First-principles data

formula; space group; case; functional; E_form [eV]
Sr2RuGaN; P4/mmm; neutral nitrogen vacancy, 30-atom cell, from the pure elements; r2SCAN; 3.65
Zn2CrAl3O8; R-3m; neutral chromium-on-zinc antisite, 28-atom cell, from the pure elements; r2SCAN; 1.14